Calculated properties

[PBEsol + defect scattering theory] Al3Lu [Pm-3m], added Lu atom, having taken the site of one Al, which it pushed off (remark: not checked against measurements; less reliable, as a host atom has left its site; another form may be the real one): residual resistivity in the dilute limit = 28.5 μΩ cm per at.%
[PBEsol + defect scattering theory] Ni2Si [Pnma, #62], vacancy–oxygen defect pair (V_{Ni}–O_{i}), vacant Ni 4c position whose closest neighbor is Si, 2.32 Å away (remark: not checked against measurements): residual resistivity in the dilute limit (averaged over directions) = 26.8 μΩ cm per at.%
[r2SCAN + defect scattering theory] Ta2Si [I4/mcm, #140], single additional Ta atom, Si-site kick-out, with the displaced Si kept in the cell (remark: not checked against measurements; less reliable, as a host atom has left its site; spin-orbit coupling would change it): residual resistivity in the dilute limit (averaged over directions) = 78.8 μΩ cm per at.%, residual resistivity in the dilute limit (along a) = 89.8 μΩ cm per at.%, residual resistivity in the dilute limit (along c) = 56.9 μΩ cm per at.%
[RPBE + defect scattering theory] Al5W [P6322], interstitial C next to a vacancy of Al, vacancy on the 2b Al site (remark: not checked against measurements; only the initial slope, as a whole at.% may add far less): residual resistivity in the dilute limit (averaged over directions) = 36.1 μΩ cm per at.%
[PBEsol + defect scattering theory] Al6Re [Cmcm, #63], vacancy–carbon defect pair (V_{Al}–C_{i}), V_Al(8f) (remark: not checked against measurements; only the initial slope, as a whole at.% may add far less): residual resistivity in the dilute limit (averaged over directions) = 117 μΩ cm per at.%
[r2SCAN + defect scattering theory] Pt2Si [I4/mmm], interstitial N next to a vacancy of Si, in a hole beside the vacant site (remark: not checked against measurements): residual resistivity in the dilute limit (averaged over directions) = 25.2 μΩ cm per at.%, residual resistivity in the dilute limit (along a) = 31.8 μΩ cm per at.%, residual resistivity in the dilute limit (along c) = 12.1 μΩ cm per at.%
[LAK + defect scattering theory] Ni2Al3 [P-3m1], N at a vacancy of Ni near Ni on Al's site, replacing one 1a Al atom (remark: not checked against measurements): residual resistivity in the dilute limit (averaged over directions) = 37.3 μΩ cm per at.%
[LAK + defect scattering theory] Mo3Si [Pm-3n, #223], single additional Mo atom, Si-site kick-out, with the displaced Si kept in the cell (remark: not checked against measurements; less reliable, as a host atom has left its site): residual resistivity in the dilute limit = 48.4 μΩ cm per at.%
[PBEsol + defect scattering theory] PtSi [Pnma, #62], off-center O_Si (remark: not checked against measurements; the crystal distorts easily, so it may depend on the cell; may depend on the cell's size; only metastable, as the same atoms are lower as a pair): residual resistivity in the dilute limit (averaged over directions) = 49.2 μΩ cm per at.%, residual resistivity in the dilute limit (along a) = 41.5 μΩ cm per at.%, residual resistivity in the dilute limit (along b) = 44.6 μΩ cm per at.%, residual resistivity in the dilute limit (along c) = 61.5 μΩ cm per at.%
[PBEsol + defect scattering theory] Al3Sc [Pm-3m, #221], vacancy–carbon defect pair (V_{Sc}–C_{i}) (remark: not checked against measurements; probably only metastable against splitting into two defects): residual resistivity in the dilute limit = 21.3 μΩ cm per at.%
[LAK + defect scattering theory] CuAl [C2/m, #12], vacancy–nitrogen defect pair (V_{Cu}–N_{i}), Cu vacancy at the 4i site, nearest neighbor Al at 2.49 Å, β = 125° (remark: not checked against measurements): residual resistivity in the dilute limit (averaged over directions) = 22.9 μΩ cm per at.%
[PBEsol + defect scattering theory] RuAl [Pm-3m, #221], S on Al's site near Al on Ru's site (remark: not checked against measurements): residual resistivity in the dilute limit = 10.8 μΩ cm per at.%
[PBEsol + defect scattering theory] Ti5Si3 [P63/mcm], interstitial C next to a vacancy of Ti, vacancy on the 4d Ti site (remark: not checked against measurements; only the initial slope, as a whole at.% may add far less; only metastable, as the same atoms are lower as a pair): residual resistivity in the dilute limit (averaged over directions) = 116 μΩ cm per at.%
[r2SCAN + defect scattering theory] Al2Lu [Fd-3m, #227], single additional Lu atom, Al-site kick-out, with the displaced Al kept in the cell (remark: not checked against measurements; less reliable, as a host atom has left its site): residual resistivity in the dilute limit = 51.7 μΩ cm per at.%